Simulation summary

## tetragonal Al<sub>8</sub>Si<sub>15</sub>As<sub>9</sub> [P-4m2, No. 115]
r2SCAN meta-GGA results
formation energy from the elements: -0.28 eV per atom

## PbCuScTe3 [Cmcm]
r2SCAN+rVV10 results
formation energy from the elements: -0.76 eV per atom

## rhombohedral Pd<sub>3</sub>In<sub>2</sub>S<sub>2</sub> [R-3m, No. 166]
r2SCAN meta-GGA results
formation energy from the elements: -0.54 eV per atom

## monoclinic Ti<sub>3</sub>Nb<sub>3</sub>W<sub>2</sub>O<sub>16</sub> [C2, No. 5]
r2SCAN+rVV10 results
formation energy from the elements: -2.82 eV per atom

## trigonal Mo<sub>8</sub>Ir [P-31m, No. 162], spin-unpolarized
r2SCAN meta-GGA results
formation energy from the elements: 0.02 eV per atom

## hexagonal La<sub>3</sub>AlCrS<sub>7</sub> [P6<sub>3</sub>, No. 173]
r2SCAN meta-GGA results
formation energy from the elements: -2.02 eV per atom

## Ba2Nb5O9 [P4/mmm]
r2SCAN+rVV10 results
formation energy from the elements: -2.88 eV per atom

## triclinic LuBiB<sub>15</sub>C<sub>11</sub>N<sub>15</sub>H<sub>26</sub>Te<sub>3</sub> [P1, No. 1]
r2SCAN+rVV10 results
formation energy from the elements: -0.74 eV per atom

## tetragonal Zr<sub>3</sub>Te<sub>2</sub> [I4/mmm, No. 139]
r2SCAN+D4 results
formation energy from the elements: -0.85 eV per atom

## cubic YPd<sub>3</sub>Se<sub>4</sub> [Pm-3n, No. 223]
r2SCAN meta-GGA results
formation energy from the elements: -0.90 eV per atom

## NaCd14In [Amm2]
r2SCAN meta-GGA results
formation energy from the elements: -0.01 eV per atom

## tetragonal Li<sub>2</sub>LaAlS<sub>4</sub> [I-42m, No. 121]
r2SCAN meta-GGA results
formation energy from the elements: -1.78 eV per atom

## ErCl3 [I4/m]
r2SCAN+rVV10 results
formation energy from the elements: -2.66 eV per atom
measured: ErCl3 (C2/m): formation enthalpy -998.7 kJ/mol (298 K)

## rhombohedral CuBe<sub>2</sub>AlO<sub>4</sub> [R-3m, No. 166]
r2SCAN+U results
formation energy from the elements: -2.71 eV per atom

## orthorhombic Au<sub>2</sub>Hg [Immm, No. 71]
r2SCAN+rVV10 results
formation energy from the elements: 0.05 eV per atom

## 4H-gallium(III) nitride [P6<sub>3</sub>mc, No. 186]
r2SCAN meta-GGA results
formation energy from the elements: -0.65 eV per atom